Computed values

Compound & Space group & Case & Functional & Net spin moment of the cell [μB] & Largest spin moment on one atom [μB] \\
\hline
CsNaPbF6 & P312 & neutral H interstitial, 27-atom cell & r2SCAN+rVV10 & 1 & 0.172 \\
O$_6$Sr$_2$TeZn & C2/m & substitutional Ag on the Zn site, 1-in-4 replacement & r2SCAN+rVV10 & 1 & 0.489 \\